Calculated properties

[VASP (HSE06 single points, Freysoldt)] complex of a 4-fold coordinated vacancy with neighboring La and Sr atoms in HfO2 for Δμ(O) = −1 eV: optical depth of the first electron = 2.42 eV